Simulation summary

| crystal | space group | system | theory | remark | ΔE_sub [eV] |
|---|---|---|---|---|---|
| Cd5ZnS6 | R3 | Cl replacing S (site 4 of 4), 1 in 12 | MS0 | doubtful: it includes the strain energy of another functional's geometry | 0.99 |
| La3CrAlS7 | P6_3 | Se replacing S (site 1 of 3), 1 in 14 | DFT-r2SCAN | - | 0.54 |
| germanium disulfide | Fdd2 | W replacing Ge (site 2 of 2), 1 in 12 | DFT-PBEsol | - | 0.76 |
| Mg4Pt5Al | P4/mmm | In replacing Al, 1 in 4 | DFT-PBEsol | - | 1.83 |